Calculations on the etch step (*Si)2(*SiCl)SiCl + MeOH(g) → (*Si)2(*SiCl)Si(OCH3) + HCl(g) (MeOH replacing Cl) on Cl-Si(100) surface (2×1, 1 Cl on each dimer atom) (simulation box with 1.18 nm² in-plane area) with HSE06-D3(BJ)//r2SCAN+rVV10 (remark: not checked against measurements) yield a pre-reaction adsorption energy (negative = favorable) of -0.18 eV, an energy of reaction for infinitely separated reactants and products of 0.14 eV, a reaction energy from separated reactants to adsorbed products of 0.14 eV and a desorption energy of the gas-phase product of 0.00 eV.
Calculations on the reaction O-Ru(C5H5)* + H2 → O-RuH* + CpH (co-reactant's ligand exchange; following O-H* + RuCp2 → O-Ru(C5H5)* + CpH; the grafted Ru is bonded to one O and one OH of the surface) on α-cristobalite SiO2(101) with 4.9 Q3 silanols (single Si-OH) per nm² (slab model with a 1.63 nm² lateral cell) with HSE06-D3(BJ)//r2SCAN+rVV10 (remark: not checked against measurements) yield an adsorption energy prior to reaction, negative for binding of -0.37 eV, an E_rxn (separated products vs. separated reactants) of 2.68 eV, an E(separated products, best site found) − E(separated reactants) of 2.53 eV, a reaction energy from separated reactants to adsorbed products, before desorption of 0.21 eV and an E_des of the gaseous product of 2.47 eV.